DFT results

Crystal & Case & Method & Remark & Result \\
\hline
fcc Ag(111) / fcc Ir(111) interface & listed from the bottom up, matched at 12:13 surface cells, strained by up to 1.3%, each crystal's close-packed rows turned from the last one's by 16° & PBEsol + Landauer transport & the same calculation in r2SCAN missed its lab check; an idealized interface & specific resistance (resistance × area) 0.705 fΩ m²; average probability that an electron coming from the lower Ag is reflected 24.8 %; 1 − T̄ for electrons incident from the upper Ir (T̄ = mean transmission probability) 65.7 %; Landauer conductance per unit cross-sectional area 0.6425 ×10¹⁵ S/m² \\
the Σ43 (761)[-111] symmetric tilt grain boundary in fcc Ir & - & r2SCAN + Landauer transport & this method missed its lab check; may not be converged & specific resistance (resistance × area) 0.427 fΩ m²; mean electron reflectance 46.2 %; Landauer conductance per unit cross-sectional area 1.083 ×10¹⁵ S/m² \\
(410) symmetrical tilt boundary (Σ = 17, [001] axis) in f.c.c. Cu & - & r2SCAN + Landauer transport & this method missed its lab check & specific resistance (resistance × area) 0.127 fΩ m²; mean electron reflectance 12.6 %; Landauer conductance per unit cross-sectional area 0.9916 ×10¹⁵ S/m² \\
asymmetric 53° grain boundary (-3 -15 1)/(-1 -15 3) in C49 ZrSi2 & - & r2SCAN + Landauer transport & this method missed its lab check on pure metals' clean boundaries; a lower structure may exist & specific resistance (resistance × area) 5.51 fΩ m²; R̄ (incident from ($\bar{3}$ $\bar{1}$5 1) grain) 60.2 %; R̄ (incident from ($\bar{1}$ $\bar{1}$5 3) grain) 62.1 %; Landauer conductance per unit cross-sectional area 0.1110 ×10¹⁵ S/m² \\
Nb (bcc)/Ir (fcc) heterojunction with (110)/(111) interface planes & listed from the bottom up, matched at 5:6 surface cells, strained by up to 0.6%, each crystal's close-packed rows turned from the last one's by 19° & LAK + Landauer transport & the same calculation in r2SCAN missed its lab check; an idealized interface & specific resistance (resistance × area) 0.837 fΩ m²; average probability that an electron coming from the lower Nb is reflected 60.3 %; 1 − T̄ for electrons incident from the upper Ir (T̄ = mean transmission probability) 61.0 %; Landauer conductance per unit cross-sectional area 0.7246 ×10¹⁵ S/m² \\
asymmetric 44.4° grain boundary (1 -11 5)/(-1 -1 1) (Σ21) in fluorite CoSi2 & - & LAK + Landauer transport & the same calculation in r2SCAN missed its lab check on pure metals' clean boundaries; a form of nearly equal energy has another resistance & specific resistance (resistance × area) 3.62 fΩ m²; R̄ (incident from (1 $\bar{1}$1 5) grain) 74.1 %; R̄ (incident from ($\bar{1}$ $\bar{1}$ 1) grain) 74.9 %; Landauer conductance per unit cross-sectional area 0.2057 ×10¹⁵ S/m² \\
bcc Mo(110) / C11b WSi2(110) junction & listed from the bottom up, matched at 10:4 surface cells, strained by up to 0.7%, each crystal's close-packed rows turned from the last one's by 5° & LAK + Landauer transport & the same calculation in r2SCAN missed its lab check on sharp joins of pure metals; an idealized interface; sensitive to the cell, as the crystal has few channels; a lower structure may exist & specific resistance (resistance × area) 9.23 fΩ m²; average probability that an electron coming from the lower Mo is reflected 93.3 %; mean interface reflection probability for electrons from the upper WSi$_{2}$ 43.4 %; Landauer conductance per unit cross-sectional area 0.07409 ×10¹⁵ S/m² \\
fcc Al(111) / Si-terminated fluorite NiSi2(111) junction & listed from the bottom up, matched at 13:7 surface cells, strained by up to 0.5%, each crystal's close-packed rows turned from the last one's by 5° & LAK + Landauer transport & the same calculation in r2SCAN missed its lab check on sharp joins of pure metals; an idealized interface & specific resistance (resistance × area) 1.95 fΩ m²; average probability that an electron coming from the lower Al is reflected 77.7 %; mean interface reflection probability for electrons from the upper NiSi$_{2}$ 42.7 %; Landauer conductance per unit cross-sectional area 0.3092 ×10¹⁵ S/m² \\